Computed values

Q: What does PBE0@PBE give for WHfO₅ (Pmn2₁, orthorhombic) (P = 10 GPa)?
A: The calculated band gap is 2.99 eV.